First-principles data

Calculations on the recoil ejection of Ti from the surface of TiN(100) with each replaced N exchanged for 3 Cl, 2.8 per nm², starting from the bare surface (Ti launched straight out along the surface normal, E_recoil = 9.7 eV, 1×Ti-N + 4×Ti-Cl bonds, 0.48 Å under the highest atom, A = 0.71 nm², T = 0 K, one run) with r²SCAN molecular dynamics yield a rise of the Ti (at 8.67 fs) of 0.53 Å, a rise of the Ti (at 18.09 fs) of 1.07 Å, a rise of the Ti (at 26.35 fs) of 1.51 Å, a rise of the Ti (at 37.24 fs) of 2.05 Å, a rise of the Ti (at 50.48 fs) of 2.58 Å and a rise of the Ti (at 64.02 fs) of 3.01 Å.